Computed values

| Compound | Space group | System | Theory | Remark | Result |
|---|---|---|---|---|---|
| bulk NiCl2 | R-3m | etch reaction NiCl2(s) + 2 HI(g) → NiI2(g) + 2 HCl(g) | RPBE//r2SCAN+rVV10 | only r2SCAN+rVV10 has a lab check's verdict | overall energy of reaction per atom etched 0.32 eV |
| V_O near the interface of m-ZrO2 (001) over amorphous SiO2 | - | 5.9 Å into the monoclinic ZrO2 from interface 1, at a site bonded to 3 Zr | HISS | one site in one model; the same calculation in HSE06 missed its lab check | E(+2/+1) − Ev, m-ZrO2 4.14 eV; E(+1/0) − Ev, m-ZrO2 4.69 eV; E(0/-1) − Ev, m-ZrO2 5.79 eV |
| PhSH adsorbed on TiN(111), with a full layer of NH in the places of the next N | - | coverage 1.08 per nm², intact | vdW-DF2 | not checked against measurements; an idealized termination | adsorption energy (negative if bound) -0.53 eV |
| amorphous Al2O3 film surface with an areal OH density of 7.2/nm² | - | reaction Mo(cht)(CO)3 → Mo(cht)(CO)2* + CO (Mo(cht)(CO)3 = tricarbonyl(cycloheptatriene)molybdenum) at a full inhibitor layer of bis(dimethylamino)dimethylsilane (bound by SiMe2(NMe2)2 + H* → SiC4H12N* + C2H7N; 1.8 per nm²), 1.11 nm² cell | optB88-vdW//r2SCAN+rVV10 | not checked against measurements; one patch of a glass that a learned potential made; the slab has a lower form | ΔE, separated reactants → separated products 1.64 eV |